First-principles data

* HfO2 (Pca21), Ti on Hf's site next to Zr on Hf's site, charge +1, spin 1/2, about C1 symmetry, nucleus: Hf with 7 O at 2.09 to 2.23 Å, 2.14 Å from the atom with the most spin: DD-PBE0 on HSE06 geometries (remark: a lower, rearranged state exists; the electron may be partly the host's own) integrated spin magnetization in the atom's Voronoi volume -0.008 electrons